- zinc-blende GaAs (F-43m), interstitial Ti, in the lowest form on its migration path: GGA-PBEsol (remark: the same calculation in r2SCAN missed its lab check) trace of the relaxation volume tensor for q = +1, EF at the VBM 11.8 Å³, relaxation volume for q = +1, EF at the CBM 29.0 Å³
- cubic niobium (Nb) (Im-3m), substitutional chromium dopant (Cr_Nb): r²SCAN (remark: it's magnetic in only some functionals) ΔV_rel, 216-site supercell -4.2 Å³, d_min(defect–Nb) 2.84 angstrom, Bader charge of the Cr defect atom -0.21 e, μ_Cr of the defect atom (local, > 0 if aligned with the cell moment) 2.71 Bohr magnetons
- tungsten (W), substitutional gold dopant (Au_W): r²SCAN (remark: the same calculation in PBEsol missed its lab check) trace of the relaxation volume tensor 1.5 Å³, formation energy sensitivity to equibiaxial tensile strain in the (110) plane, ∂E_form/∂ε -35 meV/%, strain coefficient of the formation energy for uniaxial stress along [100], tension positive -14 meV/%
- 4H-silicon carbide, hydrogen–boron defect pair (H_i–B_Si), charge-state-specific ground-state geometry: HSE (remark: not checked against measurements) Ω_rel at q = 0 -1.4 Å³, slope of the defect formation energy versus biaxial strain in the (001) plane (tensile positive) for charge state 0 183 meV/%, slope of defect formation energy vs. axial tensile strain, uniaxial stress in the [100] direction, q = 0 72 meV/%
- tetragonal molybdenum disilicide (MoSi2) (I4/mmm), interstitial hydrogen atom (H_i): r²SCAN ΔV_rel, 225-site supercell 3.0 Å³, d_min(defect–Si) 1.80 angstrom, Bader charge of the H defect atom -0.62 e
- aluminum nitride (AlN), silicon–oxygen defect pair (Si_Al–O_N), charge-state-specific ground-state geometry: r²SCAN (remark: not checked against measurements) Ω_rel at q = 0 2.5 Å³, slope of the defect formation energy versus biaxial strain in the (001) plane (tensile positive) for charge state 0 -52 meV/%, strain derivative of the defect formation energy for uniaxial stress along [100] (tensile strain positive), charge state 0, minimum over defect orientations -49 meV/%, strain derivative of the defect formation energy for uniaxial stress along [100] (tensile strain positive), charge state 0, maximum over defect orientations 42 meV/%
- MnP-type NiSi (Pnma), Al on Ni's site next to a vacancy of Ni, in the lowest form on its migration path: RPBE (remark: a rival form or path lies close; not checked against measurements) trace of the relaxation volume tensor 1.8 Å³
- α-quartz germanium dioxide, vacant oxygen site (Va_O), charge-state-specific ground-state geometry: DD-r²SCAN (remark: not checked against measurements) trace of the relaxation volume tensor for q = +2, EF at the VBM -17.0 Å³, relaxation volume for q = +2, EF at the CBM -1.8 Å³, gradient of formation energy against tensile biaxial strain, (001) plane, charge +2, p-type limit (EF at VBM) 99 meV/%, strain derivative of the defect formation energy for uniaxial stress along [100] (tensile strain positive), charge state +2, EF at the VBM, minimum over defect orientations -56 meV/%, upper limit over orientations of the formation energy vs. tensile strain slope, uniaxial stress along [100], charge +2, Fermi energy at the valence band edge 103 meV/%
- monoclinic IGZO (InGaZnO4) (P2/m), oxygen–gallium defect pair (O_i–Ga_Zn), ordered cation arrangement, most stable geometry at each charge q: r²SCAN (remark: not checked against measurements) trace of the relaxation volume tensor for q = -1, EF at the VBM 8.7 Å³, relaxation volume for q = -1, EF at the CBM 5.6 Å³, gradient of formation energy against tensile biaxial strain, (001) plane, charge -1, p-type limit (EF at VBM) -279 meV/%, strain coefficient of the formation energy for uniaxial stress along [100], tension positive, charge state q = -1, EF = VBM -74 meV/%
- hcp cobalt, substitutional tungsten dopant (W_Co): GGA-PBEsol (remark: the same calculation in RPBE missed its lab check) trace of the relaxation volume tensor 3.4 Å³, formation energy sensitivity to equibiaxial tensile strain in the (001) plane, ∂E_form/∂ε -91 meV/%, strain coefficient of the formation energy for uniaxial stress along [100], tension positive -27 meV/%
- orthorhombic titanium disilicide (TiSi2) (Fddd), vacant silicon site (Va_Si), lattice parameters ordered a < b < c: r²SCAN ΔV_rel, 192-site supercell -0.2 Å³, minimum distance between the vacant lattice site and Si 2.53 angstrom
- bixbyite In2O3 (Ia-3), W on In's site, in its lowest form at each charge: r²SCAN (remark: not checked against measurements) trace of the relaxation volume tensor for q = +3, EF at the VBM 1.3 Å³, relaxation volume for q = +3, EF at the CBM 17.5 Å³, lower bound over defect orientations of the formation energy change per unit tensile biaxial strain in the (001) plane, charge +3, Fermi level at VBM -26 meV/%, max. slope of formation energy vs. (001) biaxial tensile strain across orientational variants of the defect, q = +3, EF = VBM -8 meV/%, strain derivative of the defect formation energy for uniaxial stress along [110] (tensile strain positive), charge state +3, EF at the VBM, minimum over defect orientations -11 meV/%, upper limit over orientations of the formation energy vs. tensile strain slope, uniaxial stress along [110], charge +3, Fermi energy at the valence band edge -3 meV/%
- α-quartz silica (P3221), vacant oxygen site (Va_O), charge-state-specific ground-state geometry: HSE (remark: not checked against measurements) trace of the relaxation volume tensor for q = +2, EF at the VBM -4.4 Å³, relaxation volume for q = +2, EF at the CBM 29.3 Å³, gradient of formation energy against tensile biaxial strain, (001) plane, charge +2, p-type limit (EF at VBM) 19 meV/%, strain derivative of the defect formation energy for uniaxial stress along [100] (tensile strain positive), charge state +2, EF at the VBM, minimum over defect orientations -12 meV/%, upper limit over orientations of the formation energy vs. tensile strain slope, uniaxial stress along [100], charge +2, Fermi energy at the valence band edge 33 meV/%
- wurtzite BeO (P63mc), Li on Be's site, in its lowest form at each charge: HSEsol (remark: not checked against measurements) trace of the relaxation volume tensor for q = -1, EF at the VBM 4.9 Å³, relaxation volume for q = -1, EF at the CBM -3.0 Å³, gradient of formation energy against tensile biaxial strain, (001) plane, charge -1, p-type limit (EF at VBM) -188 meV/%, strain coefficient of the formation energy for uniaxial stress along [100], tension positive, charge state q = -1, EF = VBM -70 meV/%
- cubic ruthenium aluminide (RuAl) (Pm-3m), interstitial chlorine atom (Cl_i): r²SCAN ΔV_rel, 216-site supercell 21.5 Å³, d_min(defect–Al) 2.12 angstrom, Bader charge of the Cl defect atom -1.07 e
- tetragonal niobium trialuminide (Al3Nb) (I4/mmm), substitutional titanium on the aluminum site (Ti_Al), Wyckoff position 2b (Al), D0_22 phase: r²SCAN ΔV_rel, 256-site supercell 3.2 Å³, d_min(defect–Nb) 2.77 angstrom, Bader charge of the Ti defect atom 0.96 e